First-principles data

Task: estimate the HSE06 on r2SCAN geometries result for interstitial H (charge 0; as H on metal; nearest metals Ga at 2.0 Å, Ga at 2.1 Å, Ga at 2.3 Å, Ga at 2.5 Å and Ga at 3.0 Å) in amorphous Ga-Zn oxide (Ga:Zn = 5:1) (remark: not checked against measurements; a learned potential made the glass; this form is never the stable one in HSE06).
Answer: standard deviation of the whole ESR pattern from In, Ga and H hyperfine splittings 21.3 mT, standard deviation of the whole ESR pattern from In, Ga and H hyperfine splittings (without the nucleus that adds most) 7.2 mT and participation ratio of the spin (as a share of a cell of about 170 atoms) 0.023

Task: estimate the LAK on r2SCAN geometries result for an O vacancy holding one H (charge 0; as H on metal; the missing O was bonded to 3 Ga; nearest metals Ga at 1.8 Å, Ga at 1.8 Å, Ga at 1.9 Å, Ga at 3.1 Å and Ga at 3.7 Å) in amorphous Ga2O3 (remark: not checked against measurements; a learned potential made the glass; this form is never the stable one in HSE06).
Answer: standard deviation of the whole ESR pattern from In, Ga and H hyperfine splittings 101.1 mT, standard deviation of the whole ESR pattern from In, Ga and H hyperfine splittings (without the nucleus that adds most) 9.3 mT and participation ratio of the spin (as a share of a cell of about 180 atoms) 0.031

Task: estimate the HSE06 on r2SCAN geometries result for interstitial H (charge 0; as a hydroxyl; nearest metals Ga at 2.4 Å, Ga at 2.6 Å, In at 2.7 Å, In at 2.8 Å and Ga at 2.8 Å) in amorphous In-Ga oxide (In:Ga = 1:1) (remark: not checked against measurements; a learned potential made the glass; this form is never the stable one in HSE06).
Answer: standard deviation of the whole ESR pattern from In, Ga and H hyperfine splittings 499.0 mT, standard deviation of the whole ESR pattern from In, Ga and H hyperfine splittings (without the nucleus that adds most) 43.7 mT and participation ratio of the spin (as a share of a cell of about 180 atoms) 0.026

Q: What does LAK on r2SCAN geometries give for an O vacancy (charge +1; the missing O was bonded to 2 In and 1 Ga; nearest metals In at 2.0 Å, In at 2.2 Å, Ga at 2.8 Å, Zn at 3.8 Å and Zn at 4.0 Å) in amorphous InGaZnO4 of low density (5.53 g/cm³) (remark: not checked against measurements; a learned potential made the glass; this form is never the stable one in HSE06)?
A: The standard deviation of the whole ESR pattern from In, Ga and H hyperfine splittings is 363.0 mT, the standard deviation of the whole ESR pattern from In, Ga and H hyperfine splittings (without the nucleus that adds most) is 58.3 mT and the participation ratio of the spin (as a share of a cell of about 170 atoms) is 0.042.

Q: What does LAK on r2SCAN geometries give for interstitial H (charge 0; as H on metal; nearest metals Zn at 1.6 Å, Zn at 1.8 Å, Zn at 2.4 Å, Zn at 3.2 Å and Zn at 3.3 Å) in amorphous In-Ga-Zn oxide (In:Ga:Zn = 5:1:6) (remark: not checked against measurements; a learned potential made the glass; the structure isn't a minimum in HSE06; this form is never the stable one in HSE06)?
A: The standard deviation of the whole ESR pattern from In, Ga and H hyperfine splittings is 8.3 mT, the standard deviation of the whole ESR pattern from In, Ga and H hyperfine splittings (without the nucleus that adds most) is 6.4 mT and the participation ratio of the spin (as a share of a cell of about 160 atoms) is 0.054.

Task: estimate the LAK on r2SCAN geometries result for an O vacancy (charge +1; the missing O was bonded to 2 In and 2 Zn; nearest metals Zn at 2.2 Å, In at 2.2 Å, In at 2.3 Å, Zn at 2.5 Å and Zn at 3.5 Å) in amorphous In-Ga-Zn-O (In:Ga:Zn = 2:1:1) (remark: not checked against measurements; a learned potential made the glass; it may ionize in a larger cell; this form is never the stable one in HSE06).
Answer: standard deviation of the whole ESR pattern from In, Ga and H hyperfine splittings 152.9 mT, standard deviation of the whole ESR pattern from In, Ga and H hyperfine splittings (without the nucleus that adds most) 90.1 mT and participation ratio of the spin (as a share of a cell of about 170 atoms) 0.124

Task: estimate the LAK on r2SCAN geometries result for an O vacancy (charge +1; the missing O was bonded to 1 Ga and 3 Zn; nearest metals Ga at 1.6 Å, Zn at 2.0 Å, Zn at 2.0 Å, Zn at 2.6 Å and Zn at 3.5 Å) in amorphous In-Ga-Zn-O (In:Ga:Zn = 1:3:6) (remark: not checked against measurements; a learned potential made the glass; this form is never the stable one in HSE06).
Answer: standard deviation of the whole ESR pattern from In, Ga and H hyperfine splittings 68.4 mT, standard deviation of the whole ESR pattern from In, Ga and H hyperfine splittings (without the nucleus that adds most) 3.0 mT and participation ratio of the spin (as a share of a cell of about 150 atoms) 0.046

Task: estimate the LAK on r2SCAN geometries result for an O vacancy (charge +1; the missing O was bonded to 1 In and 2 Ga; nearest metals Ga at 1.8 Å, Ga at 2.0 Å, In at 2.1 Å, Ga at 3.6 Å and Ga at 3.6 Å) in non-crystalline In-Ga oxide of metal composition In:Ga = 1:5 (remark: not checked against measurements; a learned potential made the glass; this form is never the stable one in HSE06).
Answer: standard deviation of the whole ESR pattern from In, Ga and H hyperfine splittings 86.3 mT, standard deviation of the whole ESR pattern from In, Ga and H hyperfine splittings (without the nucleus that adds most) 44.0 mT and participation ratio of the spin (as a share of a cell of about 180 atoms) 0.041

Task: estimate the LAK on r2SCAN geometries result for an O vacancy (charge +1; the missing O was bonded to 2 Ga and 1 Zn; nearest metals Ga at 1.6 Å, Zn at 2.2 Å, Ga at 2.7 Å, Zn at 2.9 Å and Ga at 3.4 Å) in amorphous In-Ga-Zn-O (In:Ga:Zn = 2:1:2) (remark: not checked against measurements; a learned potential made the glass; this form is never the stable one in HSE06).
Answer: standard deviation of the whole ESR pattern from In, Ga and H hyperfine splittings 98.2 mT, standard deviation of the whole ESR pattern from In, Ga and H hyperfine splittings (without the nucleus that adds most) 5.6 mT and participation ratio of the spin (as a share of a cell of about 160 atoms) 0.037

Task: estimate the HSE06 on r2SCAN geometries result for interstitial H (charge 0; as H on metal; nearest metals Zn at 1.8 Å, Zn at 2.4 Å, Zn at 2.4 Å, Zn at 2.7 Å and Zn at 3.1 Å) in amorphous In-Ga-Zn-O (In:Ga:Zn = 1:1:2) (remark: not checked against measurements; a learned potential made the glass; this form is never the stable one in HSE06).
Answer: standard deviation of the whole ESR pattern from In, Ga and H hyperfine splittings 18.8 mT, standard deviation of the whole ESR pattern from In, Ga and H hyperfine splittings (without the nucleus that adds most) 3.4 mT and participation ratio of the spin (as a share of a cell of about 160 atoms) 0.030

Task: estimate the LAK on r2SCAN geometries result for an O vacancy (charge +1) in non-crystalline Ga-Zn oxide of metal composition Ga:Zn = 1:1 (remark: not checked against measurements; a learned potential made the glass; such forms are almost never the stable ones; some sites may ionize in a larger cell; some sites aren't minima in HSE06).
Answer: standard deviation of the whole ESR pattern from In, Ga and H hyperfine splittings (mean over 36 sites) 67.4 mT, standard deviation of the whole ESR pattern from In, Ga and H hyperfine splittings (lowest of 36 sites) 2.1 mT, standard deviation of the whole ESR pattern from In, Ga and H hyperfine splittings (highest of 36 sites) 175.2 mT and scatter (1σ) of the standard deviation of the whole ESR pattern from In, Ga and H hyperfine splittings (over 36 sites) 45.1 mT

Q: What does LAK on r2SCAN geometries give for an O vacancy holding one H (charge 0; as H on metal; the missing O was bonded to 2 In and 2 Zn; nearest metals In at 1.9 Å, In at 2.2 Å, Zn at 2.3 Å, Zn at 2.5 Å and In at 3.5 Å) in amorphous In-Ga-Zn-O (In:Ga:Zn = 1:1:4) (remark: not checked against measurements; a learned potential made the glass; it may ionize in a larger cell; this form is never the stable one in HSE06)?
A: The standard deviation of the whole ESR pattern from In, Ga and H hyperfine splittings is 264.7 mT, the standard deviation of the whole ESR pattern from In, Ga and H hyperfine splittings (without the nucleus that adds most) is 97.6 mT and the participation ratio of the spin (as a share of a cell of about 160 atoms) is 0.056.

Task: estimate the HSE06 on r2SCAN geometries result for an O vacancy (charge +1; the missing O was bonded to 1 In, 1 Ga and 1 Zn; nearest metals In at 1.9 Å, Zn at 2.0 Å, Ga at 2.6 Å, Ga at 3.7 Å and Ga at 3.9 Å) in amorphous In-Ga-Zn oxide (In:Ga:Zn = 1:2:1) (remark: not checked against measurements; a learned potential made the glass; this form is never the stable one in HSE06).
Answer: standard deviation of the whole ESR pattern from In, Ga and H hyperfine splittings 608.6 mT, standard deviation of the whole ESR pattern from In, Ga and H hyperfine splittings (without the nucleus that adds most) 2.1 mT and participation ratio of the spin (as a share of a cell of about 170 atoms) 0.021

Q: What does r2SCAN meta-GGA give for an O vacancy (charge +1; the missing O was bonded to 1 In and 2 Ga; nearest metals Ga at 1.7 Å, In at 2.1 Å, Ga at 2.5 Å, In at 3.1 Å and Ga at 3.6 Å) in amorphous In-Ga oxide (In:Ga = 1:2) (remark: not checked against measurements; a learned potential made the glass; this form is never the stable one in HSE06)?
A: The standard deviation of the whole ESR pattern from In, Ga and H hyperfine splittings is 153.0 mT, the standard deviation of the whole ESR pattern from In, Ga and H hyperfine splittings (without the nucleus that adds most) is 56.9 mT and the participation ratio of the spin (as a share of a cell of about 180 atoms) is 0.044.

Q: What does LAK on r2SCAN geometries give for an O vacancy (charge +1; the missing O was bonded to 3 In; nearest metals In at 1.9 Å, In at 2.1 Å, In at 2.7 Å, Zn at 3.0 Å and Zn at 3.3 Å) in amorphous In-Zn oxide (In:Zn = 1:1) (remark: not checked against measurements; a learned potential made the glass; this form is never the stable one in HSE06)?
A: The standard deviation of the whole ESR pattern from In, Ga and H hyperfine splittings is 243.2 mT, the standard deviation of the whole ESR pattern from In, Ga and H hyperfine splittings (without the nucleus that adds most) is 125.7 mT and the participation ratio of the spin (as a share of a cell of about 160 atoms) is 0.062.

Task: estimate the r2SCAN meta-GGA result for an O vacancy (charge +1; the missing O was bonded to 3 In; nearest metals In at 1.8 Å, In at 2.3 Å, In at 3.4 Å, In at 3.6 Å and In at 3.7 Å) in non-crystalline In-Zn oxide of metal composition In:Zn = 2:1 (remark: not checked against measurements; a learned potential made the glass; it may ionize in a larger cell; this form is never the stable one in HSE06).
Answer: standard deviation of the whole ESR pattern from In, Ga and H hyperfine splittings 367.2 mT, standard deviation of the whole ESR pattern from In, Ga and H hyperfine splittings (without the nucleus that adds most) 69.7 mT and participation ratio of the spin (as a share of a cell of about 170 atoms) 0.055

Q: What does r2SCAN meta-GGA give for an O vacancy (charge +1; the missing O was bonded to 2 Ga and 1 Zn; nearest metals Ga at 1.6 Å, Ga at 1.9 Å, Zn at 2.2 Å, Zn at 3.0 Å and Zn at 3.4 Å) in non-crystalline Ga-Zn oxide of metal composition Ga:Zn = 1:5 (remark: not checked against measurements; a learned potential made the glass; the structure isn't a minimum in HSE06; this form is never the stable one in HSE06)?
A: The standard deviation of the whole ESR pattern from In, Ga and H hyperfine splittings is 43.5 mT, the standard deviation of the whole ESR pattern from In, Ga and H hyperfine splittings (without the nucleus that adds most) is 10.4 mT and the participation ratio of the spin (as a share of a cell of about 150 atoms) is 0.068.

Q: What does r2SCAN meta-GGA give for an O vacancy holding one H (charge 0; as H on metal; the missing O was bonded to 2 Ga; nearest metals Ga at 1.8 Å, Ga at 2.5 Å, Zn at 2.7 Å, Ga at 2.8 Å and Zn at 3.0 Å) in amorphous In-Ga-Zn-O (In:Ga:Zn = 1:4:1) (remark: not checked against measurements; a learned potential made the glass; this form is never the stable one in HSE06)?
A: The standard deviation of the whole ESR pattern from In, Ga and H hyperfine splittings is 110.9 mT, the standard deviation of the whole ESR pattern from In, Ga and H hyperfine splittings (without the nucleus that adds most) is 24.4 mT and the participation ratio of the spin (as a share of a cell of about 170 atoms) is 0.037.

Task: estimate the LAK on r2SCAN geometries result for an O vacancy (charge +1) in non-crystalline In-Ga oxide of metal composition In:Ga = 3:1 (remark: not checked against measurements; a learned potential made the glass; such forms are almost never the stable ones; most sites may ionize in a larger cell).
Answer: standard deviation of the whole ESR pattern from In, Ga and H hyperfine splittings (mean over 15 sites) 156.1 mT, standard deviation of the whole ESR pattern from In, Ga and H hyperfine splittings (lowest of 15 sites) 56.6 mT, standard deviation of the whole ESR pattern from In, Ga and H hyperfine splittings (highest of 15 sites) 583.3 mT and scatter (1σ) of the standard deviation of the whole ESR pattern from In, Ga and H hyperfine splittings (over 15 sites) 137.0 mT

Task: estimate the LAK on r2SCAN geometries result for an O vacancy (charge +1; the missing O was bonded to 2 Ga and 1 Zn; nearest metals Ga at 1.9 Å, Zn at 2.0 Å, Ga at 2.2 Å, Ga at 3.2 Å and Ga at 3.5 Å) in non-crystalline Ga-Zn oxide of metal composition Ga:Zn = 2:1 (remark: not checked against measurements; a learned potential made the glass; this form is never the stable one in HSE06).
Answer: standard deviation of the whole ESR pattern from In, Ga and H hyperfine splittings 114.1 mT, standard deviation of the whole ESR pattern from In, Ga and H hyperfine splittings (without the nucleus that adds most) 2.6 mT and participation ratio of the spin (as a share of a cell of about 170 atoms) 0.030

Task: estimate the r2SCAN meta-GGA result for an O vacancy holding one H (charge 0; as H on metal; the missing O was bonded to 3 In and 1 Ga; nearest metals Ga at 1.6 Å, In at 2.3 Å, In at 2.5 Å, In at 3.6 Å and Ga at 3.8 Å) in amorphous In-Ga-Zn-O (In:Ga:Zn = 3:1:1) (remark: not checked against measurements; a learned potential made the glass; it may ionize in a larger cell; this form is never the stable one in HSE06).
Answer: standard deviation of the whole ESR pattern from In, Ga and H hyperfine splittings 142.4 mT, standard deviation of the whole ESR pattern from In, Ga and H hyperfine splittings (without the nucleus that adds most) 32.9 mT and participation ratio of the spin (as a share of a cell of about 170 atoms) 0.030

Q: What does HSE06 on r2SCAN geometries give for an O vacancy (charge +1; the missing O was bonded to 2 In and 2 Zn; nearest metals In at 1.8 Å, Zn at 1.8 Å, Zn at 2.4 Å, In at 2.4 Å and Zn at 3.7 Å) in amorphous In-Ga-Zn oxide (In:Ga:Zn = 2:1:3) (remark: not checked against measurements; a learned potential made the glass; it may ionize in a larger cell; this form is never the stable one in HSE06)?
A: The standard deviation of the whole ESR pattern from In, Ga and H hyperfine splittings is 365.0 mT, the standard deviation of the whole ESR pattern from In, Ga and H hyperfine splittings (without the nucleus that adds most) is 17.8 mT and the participation ratio of the spin (as a share of a cell of about 160 atoms) is 0.042.

Task: estimate the HSE06 on r2SCAN geometries result for an O vacancy (charge +1; the missing O was bonded to 1 In, 1 Ga and 2 Zn; nearest metals In at 1.8 Å, Zn at 2.2 Å, Zn at 2.6 Å, Ga at 3.0 Å and Ga at 3.6 Å) in amorphous In-Ga-Zn-O (In:Ga:Zn = 3:1:2) (remark: not checked against measurements; a learned potential made the glass; this form is never the stable one in HSE06).
Answer: standard deviation of the whole ESR pattern from In, Ga and H hyperfine splittings 516.6 mT, standard deviation of the whole ESR pattern from In, Ga and H hyperfine splittings (without the nucleus that adds most) 11.1 mT and participation ratio of the spin (as a share of a cell of about 170 atoms) 0.029

Task: estimate the r2SCAN meta-GGA result for interstitial H (charge 0; as H on metal; nearest metals Zn at 1.7 Å, Zn at 2.0 Å, Zn at 2.2 Å, Zn at 2.7 Å and Zn at 2.8 Å) in non-crystalline In-Zn oxide of metal composition In:Zn = 1:3 (remark: not checked against measurements; a learned potential made the glass; the structure isn't a minimum in HSE06; this form is never the stable one in HSE06).
Answer: standard deviation of the whole ESR pattern from In, Ga and H hyperfine splittings 15.1 mT, standard deviation of the whole ESR pattern from In, Ga and H hyperfine splittings (without the nucleus that adds most) 4.5 mT and participation ratio of the spin (as a share of a cell of about 150 atoms) 0.048

Q: What does r2SCAN meta-GGA give for interstitial H (charge 0; as H on metal; nearest metals Zn at 1.7 Å, Zn at 1.8 Å, Zn at 2.9 Å, Zn at 3.2 Å and Zn at 3.2 Å) in amorphous In-Zn oxide (In:Zn = 1:5) (remark: not checked against measurements; a learned potential made the glass; this form is never the stable one in HSE06)?
A: The standard deviation of the whole ESR pattern from In, Ga and H hyperfine splittings is 11.7 mT, the standard deviation of the whole ESR pattern from In, Ga and H hyperfine splittings (without the nucleus that adds most) is 5.8 mT and the participation ratio of the spin (as a share of a cell of about 150 atoms) is 0.066.

Q: What does r2SCAN meta-GGA give for an O vacancy (charge +1; the missing O was bonded to 1 In, 1 Ga and 2 Zn; nearest metals Zn at 1.9 Å, Zn at 1.9 Å, Ga at 2.0 Å, In at 2.4 Å and In at 3.3 Å) in amorphous In-Ga-Zn-O (In:Ga:Zn = 2:3:1) (remark: not checked against measurements; a learned potential made the glass; the structure isn't a minimum in HSE06; this form is never the stable one in HSE06)?
A: The standard deviation of the whole ESR pattern from In, Ga and H hyperfine splittings is 11.5 mT, the standard deviation of the whole ESR pattern from In, Ga and H hyperfine splittings (without the nucleus that adds most) is 9.5 mT and the participation ratio of the spin (as a share of a cell of about 170 atoms) is 0.052.

Task: estimate the LAK on r2SCAN geometries result for an O vacancy (charge +1; the missing O was bonded to 1 In, 1 Ga and 2 Zn; nearest metals Ga at 1.6 Å, Zn at 1.9 Å, Zn at 2.3 Å, In at 2.7 Å and Ga at 3.5 Å) in amorphous In-Ga-Zn-O (In:Ga:Zn = 1:3:2) (remark: not checked against measurements; a learned potential made the glass; this form is never the stable one in HSE06).
Answer: standard deviation of the whole ESR pattern from In, Ga and H hyperfine splittings 114.5 mT, standard deviation of the whole ESR pattern from In, Ga and H hyperfine splittings (without the nucleus that adds most) 6.4 mT and participation ratio of the spin (as a share of a cell of about 170 atoms) 0.032